ZrAsBr (Pmmn) by r2SCAN+D4 -> E_form -1.25 eV/atom